Computed values

formula  symmetry  case  method  remark  A_iso(¹⁷⁷Hf) [MHz]  axial part (A∥ − A_iso)/2 of the ¹⁷⁷Hf hyperfine tensor [MHz]
HfO2  Pca21, no. 29  F_O-F_O associate, charge +1, spin 1/2, on the O site with 3 Hf at a mean 2.10 Å and the O site with 3 Hf at a mean 2.10 Å, about C1 symmetry, nucleus: Hf with 7 O at 2.05 to 2.23 Å, 3.34 Å from the atom with the most spin  HSE06  hardly checked against measurements for such a metal; this charge is never the stable one; the electron may be partly the host's own; the orbital term is left out, and may be large; the isotropic part lacks core polarization  35.5  -0.94